DFT results

Q: What does DFT-r2SCAN give for La2 Li1 O6 Ta1 (space group P21/c, No. 14)?
A: The density is 7.21 g/cm³, the energy above competing phases is 3 meV/atom and the cohesive energy is 6.84 eV/atom.

Q: What does DFT-r2SCAN give for B1 Mo3 N5 (space group P-3, No. 147)?
A: The density is 5.90 g/cm³, the energy above competing phases is 106 meV/atom, the cohesive energy is 5.86 eV/atom and the states at Fermi level is 0.18 per eV per atom.

Task: estimate the r²SCAN+U result for Hf1 Mn2 O6 W1 (space group P1, No. 1).
Answer: density 7.87 g/cm³ and energy above competing phases 84 meV/atom

Task: estimate the DFT-r2SCAN result for KLiO2 (space group C2/m).
Answer: density 2.54 g/cm³ and cohesive energy 3.40 eV/atom

Task: estimate the DFT-r2SCAN result for Cu6 O8 Th1 (space group Fm-3m, No. 225).
Answer: density 5.92 g/cm³, energy above competing phases 117 meV/atom and cohesive energy 4.81 eV/atom

Q: What does DFT-r2SCAN give for Nb3O5 (space group Cm) (no spin)?
A: The density is 6.24 g/cm³, the cohesive energy is 6.79 eV/atom and the states at Fermi level is 0.243 per eV per atom.

Q: What does DFT-r2SCAN give for Fe4 Ir9 Rh3 (space group P4/mmm, No. 123)?
A: The density is 17.14 g/cm³, the energy above competing phases is 27 meV/atom, the cohesive energy is 6.29 eV/atom and the states at Fermi level is 0.81 per eV per atom.

Task: estimate the DFT-r2SCAN result for Al1 Cd1 Ru1 Sc4 Tc1 (space group P4/mmm, No. 123).
Answer: density 5.80 g/cm³, energy above competing phases 22 meV/atom, cohesive energy 4.63 eV/atom and states at Fermi level 0.60 per eV per atom